Computed values

LiMnH₃(111) surface [Pmmn] / r²SCAN / work function 3.68 eV